DFT results

When Sr₄Pd₃Ga (Pmm2) is calculated with r²SCAN, the electric field gradient V_zz at Ga is 5.81 ×10²¹ V/m², the asymmetry parameter η of the Ga EFG tensor is 0.20, the magnitude of C_Q(Ga) is 24.0 MHz and the highest-frequency Ga NQR line is 12.1 MHz. When LaAu₆Zn₆ (Immm) is calculated with r²SCAN, the average Bader charge of La is 1.67 e, the average Bader charge of Au is -0.66 e and the average Bader charge of Zn is 0.38 e. When La₃Rh₂Zn (P4/mmm) is calculated with r²SCAN, the unscreened Drude plasma energy is 3.59 eV, the lowest principal unscreened plasma frequency is 2.69 eV, the energy of the lowest plasmon mode is 10.83 eV, the α_s (opaque sample) is 41 %, the visible light transmittance of a 10 nm film is 22 % and the width of the hyperbolic frequency range is 0.00 eV. When Sc₈NiCu₂ (C2/m) is calculated with r²SCAN, the mean atomic volume is 20.1 Å3/atom. We ran r²SCAN on ZrRuRh₂B (P4/mmm) and found that its bulk modulus is 242 GPa. When Cu₂MnO₅ (P1̄) is calculated with r2SCAN+U, the magnetic moment is 0.00 Bohr magnetons per atom. We ran r²SCAN on Y₆In₅Ga (Cmmm) and found that its mean atomic volume is 25.9 Å3/atom. We ran r²SCAN on La₂Zn₅Pb (Cmcm) and found that its partial DOS of La 5d states at E_F per eV and La atom is 0.92, its partial DOS of La 4f states at E_F per eV and La atom is 0.092, its partial DOS of Zn 3d states at E_F per eV and Zn atom is 0.008, its partial DOS of Pb 6s states at E_F per eV and Pb atom is 0.008 and its partial DOS of Pb 6p states at E_F per eV and Pb atom is 0.24.